Computed values

Within Meep, on r²SCAN, hexagonal Ta₂VN₃ in P6̄2m is found to have a contrast of the mask's dense lines of 99.2 % and a mask's difference in best focus between two pitches of 7.4 nm.

monoclinic Ir₃Ge₂Te in P2₁/c was studied in Meep, on r²SCAN, where its contrast of the mask's dense lines equals 95.8 % and its mask's difference in best focus between two pitches equals 5.4 nm.

Within Meep, on r²SCAN+rVV10, tetragonal Th₃Sn₂S₃ in I4/mmm is found to have a contrast of the mask's dense lines of 96.0 % and a mask's difference in best focus between two pitches of 5.5 nm.

Within Meep, on r²SCAN, LaRuB4 in Pbam is found to have a contrast of the mask's dense lines of 97.3 % and a mask's difference in best focus between two pitches of 5.6 nm.

Within Meep, on r²SCAN, hexagonal RuSi₃ in P6₃/mmc is found to have a contrast of the mask's dense lines of 89.6 % and a mask's difference in best focus between two pitches of 10.9 nm.

hexagonal Zr₅Si₃O in P6₃/mcm was studied in Meep, on r²SCAN, where its contrast of the mask's dense lines equals 95.0 % and its mask's difference in best focus between two pitches equals 5.7 nm.

Within Meep, on r²SCAN, tetragonal Hf₂Ir₅Be₂In in P4/mbm is found to have a contrast of the mask's dense lines of 93.7 % and a mask's difference in best focus between two pitches of 6.5 nm.

Within Meep, on r²SCAN+rVV10, Ru4GaGe3 in Im-3m is found to have a contrast of the mask's dense lines of 99.0 % and a mask's difference in best focus between two pitches of 7.9 nm.

A15 Nb₃Bi was studied in Meep, on r²SCAN, where its contrast of the mask's dense lines equals 93.7 % and its mask's difference in best focus between two pitches equals 7.3 nm.

Within Meep, on r²SCAN, orthorhombic WNiB₂ in Pnma is found to have a contrast of the mask's dense lines of 96.6 % and a mask's difference in best focus between two pitches of 5.5 nm.

Within Meep, on r²SCAN, YAl3Ge3 in R-3 is found to have a contrast of the mask's dense lines of 91.6 % and a mask's difference in best focus between two pitches of 14.8 nm.

orthorhombic Ta₃Ge in Pnma was studied in Meep, on r²SCAN, where its contrast of the mask's dense lines equals 94.5 % and its mask's difference in best focus between two pitches equals 6.4 nm.

Within Meep, on r²SCAN with the gap of HSE06, cubic ZnNb₄S₈ in F4̄3m is found to have a contrast of the mask's dense lines of 97.1 % and a mask's difference in best focus between two pitches of 5.2 nm.

Within Meep, on r²SCAN, cubic Os₂TaAl in Fm3̄m is found to have a contrast of the mask's dense lines of 92.3 % and a mask's difference in best focus between two pitches of 7.4 nm.

HfTaC2 in Fd-3m was studied in Meep, on r²SCAN, where its contrast of the mask's dense lines equals 96.7 % and its mask's difference in best focus between two pitches equals 5.1 nm.

Within Meep, on r²SCAN, hexagonal Ta₇Rh₆B₈ in P6/m is found to have a contrast of the mask's dense lines of 94.6 % and a mask's difference in best focus between two pitches of 7.0 nm.